trigonal Mg3Nb6O11 [P-3m1, trigonal], Zr replacing Nb (Zr_Nb), site fraction 1/12
functional: DFT-r2SCAN
substitution energy: -0.62 eV

tetragonal Mg2Pt9Ag [P4/mmm, tetragonal], Cu replacing Mg (Cu_Mg), site fraction 1/4
functional: SOGGA11
DOS near EF (about ±0.4 eV): 0.814 states/eV per atom

rhombohedral Cs2TlTiCl6 [R-3, rhombohedral], neutral Cs-site vacancy (V_Cs), 30 atoms/cell
functional: r²SCAN+rVV10
M_tot per cell: 2 μ_B

orthorhombic Zr3Pd4SbPAs2 [Fmm2, orthorhombic]
functional: rSCAN
remark: doubtful: it includes the strain energy of another functional's geometry
formation energy from the elements: -0.80 eV per atom

Pb8Se3TeS4 [Pm]
functional: DFT-r2SCAN
formation energy from the elements: -0.63 eV per atom

cubic PdTl2Br6 [Fm-3m, cubic]
functional: HSE12
calculated band-gap energy: 1.77 eV

aluminum trichloride, Pb replacing Al (Pb_Al) in a sheet, site fraction 1/8
functional: DFT-PBEsol
substitution energy: 3.58 eV

monoclinic Y3Sc2In3N8 [Cm, monoclinic], neutral N-site vacancy (V_N) (site 8 of 8), relative to the pure elements, supercell of 32 atoms
functional: optB88-vdW
remark: doubtful: it includes the strain energy of another functional's geometry
formation energy: 3.06 eV

tetragonal Sc2Sn3Bi [I41/amd, tetragonal], Sb replacing Sn (Sb_Sn) (next to 2 Bi, 6 Sc and 4 Sn), site fraction 1/12
functional: DFT (LDA)
remark: doubtful: it includes the strain energy of another functional's geometry
substitution energy: -0.18 eV

Ag5Al3 [R3m], (11-20) surface, 5.8 Å film
functional: DFT-r2SCAN
surface formation energy: 1.00 J m⁻²

Ca2GaAl [Cmcm]
functional: DFT-r2SCAN
lattice parameter along the a axis: 9.260 Å
b-axis lattice constant: 7.665 Å
cell length c: 5.539 Å

tetragonal La6Sn3O2 [I4/mmm, tetragonal], (101) surface, 9.5 Å thick layer
functional: DFT-r2SCAN
surface formation energy: 0.81 J m⁻²

orthorhombic SrZnGa [Imm2, orthorhombic], (010) surface, 11.3 Å thick layer
functional: DFT-HSE06
remark: doubtful: it includes the strain energy of another functional's geometry
surface formation energy: 0.82 J m⁻²

tetragonal CaAu6Ge2 [P4/mmm, tetragonal]
functional: DFT-r2SCAN
lattice parameter along the a axis: 4.458 Å
cell length c: 8.680 Å

tetragonal TiCu8 [I4/mmm, tetragonal]
functional: EAM (force field)
elastic constant C44: 54.43 GPa
ν (Hill average): 0.352
vL (polycrystal): 3.842 km s⁻¹
speed of sound (shear waves, polycrystal): 1.837 km s⁻¹
elastic-constant Debye temperature TD: 265.5 K

trigonal vanadium diboride [P-3m1, trigonal], Te replacing B (Te_B), site fraction 1/36
functional: DFT-HSE06
DOS near EF (about ±0.4 eV): 0.319 states/eV per atom